* an O vacancy with added S near the interface of amorphous Al2O3 on amorphous InGa3Zn2O8, 0.3 Å into the amorphous InGa3Zn2O8 from interface 1: HISS (remark: one site in one model; shallow levels aren't counted; includes a wider rearrangement of the stack) stable charge with the Fermi level at the VBM of amorphous InGa3Zn2O8 4 e, stable charge with the Fermi level at the CBM of amorphous InGa3Zn2O8 0.00 e
* complex of a Ga vacancy and added H near the a-HfO₂/a-InGa₃Zn₂O₈ heterointerface, at a depth of 3.0 Å in amorphous InGa₃Zn₂O₈ from interface 1: TASK (remark: one site in one model; shallow levels aren't counted; the passivant doesn't stay bonded at the defect; includes a wider rearrangement of the stack; its depth differs with its charge) stable charge with the Fermi level at the VBM of amorphous InGa3Zn2O8 1 e, stable charge with the Fermi level at the CBM of amorphous InGa3Zn2O8 -2 e